We ran DFT (r2SCAN) on Ni16GaSi31 [I-43m] and found that its ρ is 5.00 g/cm3, its energy relative to the most stable decomposition products is -1 meV/atom, its cohesive energy of the solid is 4.98 eV atom⁻¹ and its density of states at the Fermi level is 0.25 per eV per atom.
When Li12Ge2S5 [R-3m, #166] is calculated with DFT (r2SCAN), the ρ is 2.14 g/cm3, the energy relative to the most stable decomposition products is 20 meV/atom and the cohesive energy of the solid is 3.42 eV atom⁻¹.
When intermetallic V13In2 [P4/mmm, #123] is calculated with DFT (r2SCAN), the ρ is 6.52 g/cm3, the cohesive energy of the solid is 4.38 eV atom⁻¹ and the density of states at the Fermi level is 0.98 per eV per atom.
We ran DFT (r2SCAN) on hafnium titanium indium carbide (HfTi2In2C2) [R-3m, #166] and found that its ρ is 7.98 g/cm3, its energy relative to the most stable decomposition products is 39 meV/atom, its cohesive energy of the solid is 5.84 eV atom⁻¹ and its density of states at the Fermi level is 0.41 per eV per atom.
We ran DFT (r2SCAN) on Heusler Ru2NbGa and found that its ρ is 10.38 g/cm3, its energy relative to the most stable decomposition products is -202 meV/atom, its cohesive energy of the solid is 6.05 eV atom⁻¹ and its density of states at the Fermi level is 0.04 per eV per atom.
When niobium nitride (Nb18N19) [Pmm2, #25] is calculated with DFT (r2SCAN), the ρ is 7.93 g/cm3, the energy relative to the most stable decomposition products is 24 meV/atom, the cohesive energy of the solid is 6.89 eV atom⁻¹ and the density of states at the Fermi level is 0.15 per eV per atom.
We ran DFT (r2SCAN) on potassium barium tantalum oxide (KBa3TaO6) [R-3c, #167] and found that its ρ is 6.32 g/cm3, its energy relative to the most stable decomposition products is -37 meV/atom and its cohesive energy of the solid is 5.84 eV atom⁻¹.
When RaHf2N3 [P-3m1] is calculated with DFT (r2SCAN), the ρ is 11.72 g/cm3, the energy relative to the most stable decomposition products is 128 meV/atom, the cohesive energy of the solid is 6.25 eV atom⁻¹ and the density of states at the Fermi level is 0.21 per eV per atom.